Computed values

1. MoWHO5 in Imm2, far configuration: GGA-PBE minimum distance between the two hydrogen atoms 3.799 Å